Computed values

PbSiGe2 (P-4m2); GGA-PBE (remark: doubtful: differences from other cells or methods may come from unequal k-meshes, smearings or other settings); VRH shear modulus G 28.92 GPa; VRH-averaged elastic modulus E 72.62 GPa; elastic stiffness constant C11 91.46 GPa; elastic stiffness constant C12 24.01 GPa; elastic stiffness constant C13 34.38 GPa; elastic stiffness constant C33 77.28 GPa